First-principles data

Compound	Symmetry	System	Theory	Result
rhombohedral CdSnPAs	R3m, #160	-	HSE06	lowest zone-centre optic mode frequency (negative when imaginary) 49.84 1/cm
HfZn2Ge	P4/mmm	-	PBEsol	V/N 15.8 Å^3/atom
AgCuSb	F-43m	-4.5% biaxial strain in the (001) plane, other dimensions held	LAK	average DOS within approximately ±0.2 eV of the Fermi level 0.335 states/eV per atom; average band velocity magnitude at EF 9.893 10⁵ m/s; E_strained − E_unstrained 47.05 meV per atom; direction-averaged in-plane stress σip (positive for tension) -8.856 GPa
trigonal SrMgZn2Ga2	P-3m1, #164	-	PET-OMAD-S (machine-learned potential)	K0 49 GPa
tetragonal Pd3Cu	I4/mmm, #139	-	HSE06	lowest zone-centre optic mode frequency (negative when imaginary) 131.8 1/cm
rhombohedral TaZrCN	R3m, #160	-	PET-OMAD-S (machine-learned potential)	V/N 11.4 Å^3/atom
ZnCAs2	R-3m	-	HSE06	calculated band-gap energy 0.00 eV
monoclinic In2Al2N3P	Cm, #8	under uniaxial strain of +1% in the [001] direction	r²SCAN	E_strained − E_unstrained 0.805 meV per atom; uniaxial stress (tension positive) 1.667 GPa